DFT results

## H_i in low-density a-InGaZnO4 (ρ = 5.53 g/cm³), charge state -1, hydroxyl group, bonds O–Zn 2.01 Å, O–Ga 2.09 Å, O–In 2.25 Å, nearest H···O contact 1.66 Å
r²SCAN results
remark: a learned potential made the glass; this method's wavenumbers just missed their lab check
harmonic O-H stretch wavenumber: 3170 cm-1
O-H bond length: 0.990 Å
Bader charge of H: 0.60 e

## H at an interstitial site in amorphous In-Ga-Zn oxide (In:Ga:Zn = 1:2:1 at. ratio), charge +1 (hydroxyl), O–Ga bond lengths 1.90 and 1.95 Å, H to next O 2.51 Å
r²SCAN results
remark: a learned potential made the glass; this method's wavenumbers just missed their lab check
harmonic O-H stretch wavenumber: 3727 cm-1
O-H bond length: 0.967 Å
Bader charge of H: 0.60 e